First-principles data

PtBa₄ (space group Pm3̄m, No. 221) was studied in r²SCAN, where its mean net atomic charge of Ba from Bader analysis equals 0.47 e and its mean net atomic charge of Pt from Bader analysis equals -1.89 e.

MgCaGe (space group Pnma, No. 62) was studied in r²SCAN, where its mean net atomic charge of Ca from Bader analysis equals 1.35 e, its mean net atomic charge of Mg from Bader analysis equals 1.47 e and its mean net atomic charge of Ge from Bader analysis equals -2.83 e.

Cs4Pb3Cl10 (space group I4/mmm) was studied in r²SCAN+rVV10, where its mean net atomic charge of Cs from Bader analysis equals 0.89 e, its mean net atomic charge of Pb from Bader analysis equals 1.31 e and its mean net atomic charge of Cl from Bader analysis equals -0.75 e.

Hg₃SiO₂F₆ (space group P3̄m1, No. 164) was studied in r²SCAN+rVV10, where its mean net atomic charge of Hg from Bader analysis equals 1.17 e, its mean net atomic charge of Si from Bader analysis equals 3.41 e, its mean net atomic charge of O from Bader analysis equals -0.90 e and its mean net atomic charge of F from Bader analysis equals -0.85 e.